First-principles data

tetragonal perovskite PbTiO3, Pb-site W by hybrid DFT (HSE06) (remark: this charge state isn't settled) → shortest W–O bond length, q = +4 1.95 Å, off-center displacement of W (charge state +4) 0.44 Å, shortest W–O bond length, q = +3 2.04 Å, off-center displacement of W (charge state +3) 0.25 Å, shortest W–O bond length, q = +2 1.97 Å, off-center displacement of W (charge state +2) 0.55 Å
monoclinic HfZrO4 in #4, W at an interstitial site, alloy with ordered site occupancies by DD-RSH-CAM (remark: this charge state isn't settled) → shortest W–O bond length, q = +6 1.80 Å, shortest W–O bond length, q = +5 1.85 Å, shortest W–O bond length, q = +4 1.92 Å, shortest W–O bond length, q = +2 2.03 Å, shortest W–O bond length, q = +1 2.07 Å, shortest W–O bond length, q = 0 2.08 Å
alpha-Al2O3 in R-3c, W on Al's site by DD-RSH-CAM (remark: this charge state isn't settled) → shortest W–O bond length, q = 0 2.04 Å, off-center displacement of W (charge state 0) 0.01 Å, shortest W–O bond length, q = -1 2.11 Å, off-center displacement of W (charge state -1) 0.15 Å, shortest W–O bond length, q = -2 2.11 Å, off-center displacement of W (charge state -2) 0.09 Å
tetragonal BaTiO3 in #99, W at an interstitial site by DFT (r2SCAN) (remark: the perfect host is probably unstable at 0 K; the guest may have taken a host atom's site; this charge state isn't settled) → shortest W–O bond length, q = +6 1.81 Å, shortest W–O bond length, q = +4 1.87 Å, shortest W–O bond length, q = +3 1.88 Å
hexagonal La2O3, La-site W by DFT (r2SCAN) (remark: this charge state isn't settled) → shortest W–O bond length, q = -2 1.91 Å, off-center displacement of W (charge state -2) 0.59 Å
cubic Y2O3 in Ia-3, W on Y's site, on the 8a site with 6 O neighbours at a mean 2.28 Å by hybrid DFT (HSE06) → shortest W–O bond length, q = +3 1.94 Å, off-center displacement of W (charge state +3) 0.00 Å, shortest W–O bond length, q = +2 2.01 Å, off-center displacement of W (charge state +2) 0.00 Å, shortest W–O bond length, q = +1 2.06 Å, off-center displacement of W (charge state +1) 0.00 Å
alpha-SnO, W at an interstitial site by hybrid DFT (HSE06) → shortest W–O bond length, q = +1 1.96 Å, shortest W–O bond length, q = 0 1.97 Å
m-HfO2, Hf-site W by DFT (r2SCAN) (remark: this charge state isn't settled) → shortest W–O bond length, q = -2 2.04 Å, off-center displacement of W (charge state -2) 0.46 Å
B-Ta2O5 in C2/c, interstitial W by DD-RSH-CAM → shortest W–O bond length, q = 0 2.07 Å